DFT results

| Crystal | System | Method | Remark | Result |
|---|---|---|---|---|
| zircon (ZrSiO4) | Hf_Si defect | r2SCAN | - | unpaired electron count at charge +3 1; unpaired electron count at charge +2 0.0; unpaired electron count at charge 0 0.0 |
| lone Co adatom on the Ga-alloyed Ru(0001) surface, with Ga in 25% of top-layer sites | - | RPBE | not checked against measurements; the added element's arrangement is assumed | Ed (hopping, easiest direction) 0.542 eV |